Simulation summary

one-shot HSE06 on r2SCAN+rVV10 orbitals and geometries gives a free-standing (111) film of 5 cation layers cut from monoclinic (P21/c) ZrO2 (with 1 × (O added as a peroxide) on each face per 49 Å² cell) (remark: not checked against measurements; the k-mesh can miss a band edge) an electron affinity from the bulk CBM, averaged over both surfaces of 2.87 eV.
one-shot HSE06 on r2SCAN+rVV10 orbitals and geometries predicts that a free-standing (101) film of 5 cation layers cut from tetragonal (P42/nmc) HfO2 (indexed on a 3.6 × 3.6 × 5.2 Å cell, with 4 × (O replaced by NH) on each face per 45 Å² cell) (remark: not checked against measurements; it may have no barrier to the lower form; sensitive to the arrangement of H; only metastable; the k-mesh can miss a band edge) has an electron affinity from the bulk CBM, averaged over both surfaces of 0.40 eV.
one-shot HSE06 on r2SCAN+rVV10 orbitals and geometries gives an m-Hf0.5Zr0.5O2 (-101) slab in vacuum (P21/c, 8 cation layers) (alternating Hf and Zr planes, 1 O per surface per 35 Å² cell replaced by 2 Cl each) (remark: not checked against measurements; the k-mesh can miss a band edge) an electron affinity from the bulk CBM, averaged over both surfaces of 4.28 eV.